Computed values

1. ScAl6N7 [P63, No. 173]: r2SCAN optical permittivity ε_opt 4.57, lowest Γ-point optical vibrational wavenumber 204 cm^-1, highest phonon frequency at Γ with the non-analytical term correction 892 cm^-1, mean infrared-active phonon frequency 549 cm^-1
2. CdVO3 [P-1, No. 2]: r²SCAN+U calculated density 6.03 g/cm^3, energy relative to competing phases 20 meV atom⁻¹
3. HfTi2TaN4 [Cmcm]: r2SCAN volume per atom 10.4 Å³ per atom
4. LiIrSn4 [I4/mcm, No. 140]: r²SCAN+rVV10 total magnetic moment per atom 0.00 μB per atom
5. ZnAlAsSe [R3m, No. 160]: HSE06 with spin-orbit coupling where it matters, at 300 K density of states effective mass for electrons mde with the HSE06 hybrid functional 0.15 m0
6. Fe5AlS8 [P3m1]: r2SCAN calculated density 3.37 g/cm^3, energy relative to competing phases 53 meV atom⁻¹, crystal binding energy relative to isolated atoms 4.24 eV atom⁻¹, D(EF) 0.58 per eV per atom
7. CaMgTe2 (01-11) surface [P-3m1, No. 164]: r²SCAN+rVV10 surface energy 0.67 J/m2
8. LiAuGa2Te4 [I-42m, No. 121], temperature: 600, bands: hse06, carriers: electrons, doping: 19: strained cells' stresses (r²SCAN+rVV10) longitudinal (P-wave) modulus fed into AMSET 66 GPa
9. Al8Si [I4/mmm, No. 139]: r2SCAN calculated density 2.88 g/cm^3, energy relative to competing phases 64 meV atom⁻¹, crystal binding energy relative to isolated atoms 3.65 eV atom⁻¹, D(EF) 0.38 per eV per atom
10. GdAu3O6 [P63/mmc, No. 194]: r2SCAN (remark: the magnetic order is undecided) largest atomic magnetic moment 6.87 μ_B, magnetisation μ0M 0.52 T, energy by which FM order is favored over the best competing order 0.0 meV per magnetic atom
11. Sr2PrY2As4Br [R-3m, No. 166], temperature: 300: Boltzmann equation in r²SCAN+rVV10 average κL at room temperature (BTE, r2SCAN) 4.66 W/m-K, vdW-corrected r2SCAN phonon thermal conductivity κph in the direction of poorest heat conduction at room temperature 2.51 W/m-K, lattice thermal conductivity anisotropy κ_max/κ_min at room temperature (dispersion-corrected r2SCAN) 2.3, mode-averaged phonon linewidth normalized by frequency at room temperature in r2SCAN with van der Waals corrections 0.8 %, relative coherence contribution to the lattice thermal conductivity at room temperature (BTE, r2SCAN) 3.49 %
12. Ag2MgSiS4 [Pmn21, No. 31]: r2SCAN calculated Eg (direct) 2.15 eV
13. HfS [P63/mmc, No. 194]: r2SCAN calculated VBM–CBM gap 0.00 eV
14. TiSeS [P-3m1]: r²SCAN+rVV10 bulk modulus K 39 GPa
15. tetragonal BiOI [P4/nmm, No. 129]: r²SCAN+rVV10 ΔEf -1.10 eV atom⁻¹
16. Ca3Mg5Zn10 (111) surface [Cc, No. 9]: r2SCAN surface energy 0.90 J/m2
17. monoclinic LaTaO4 [P21/c]: r2SCAN calculated density 7.78 g/cm^3, energy relative to competing phases -56 meV atom⁻¹, crystal binding energy relative to isolated atoms 7.37 eV atom⁻¹
18. LiBiCl4 [I41/a, No. 88]: an optimally tuned hybrid (PBE-based) tuned short-range exact-exchange mixing parameter 38.0 %, Wannier spread Ω of the orbital used for tuning 1.35 Å²
19. BaAg4Cd (041) surface [Cmmm, No. 65]: PBEsol work function Φ 3.27 eV
20. K6Ta3Nb3O12(BO3)4 [Pmc21]: r2SCAN calculated density 4.68 g/cm^3, energy relative to competing phases 0 meV atom⁻¹, crystal binding energy relative to isolated atoms 6.34 eV atom⁻¹
21. Pd3Zn4 [Immm]: r2SCAN total magnetic moment per atom 0.00 μB per atom
22. Ba4SrO5 [I4/m], wavelength: 248, thickness: 2000, diameter: 80, bias: 5, gap: HSE06, bands: semilocal: AMSET (on r²SCAN's bands) electron mobility in the photodiode 25.9 cm²/(V s), hole mobility in the photodiode 6.5 cm²/(V s)
23. calcite-type ScBO3 [R-3c, No. 167]: r2SCAN calculated Eg (direct) 4.81 eV
24. AlSb(BO3)2 [R-3, No. 148]: r2SCAN quadrupole coupling eQV_zz of ¹²¹Sb 2.05 mm/s